DFT results

HISS run on Si_C defect near the SiO2/4H-SiC interface, polar-face model 3, C-terminated (000-1) 4H-SiC/SiO2 interface 2, site 3.0 Å from it on the 4H-SiC side, bonded to 4 Si (remark: one site in one model; the same calculation in HSE06 missed its lab check) finished: thermodynamic transition level ε(+1/0) relative to the 4H-SiC valence band maximum = 0.57 eV, thermodynamic transition level ε(0/-1) relative to the 4H-SiC valence band maximum = 3.50 eV
TASK run on one C atom replacing Si in the vicinity of the Al2O3/4H-SiC(0001) interface, 1.0 Å into 4H-SiC from interface 1, the Si face (0001) against Al2O3, site bonded to 3 C + 1 O (remark: one site in one model; a metastable level in HSE06; includes a wider rearrangement of the stack; not converged with the cell's size; an unsure charge correction; the same calculation in HSE06 missed its lab check) finished: thermodynamic transition level ε(-1/-2) relative to the 4H-SiC valence band maximum = 1.26 eV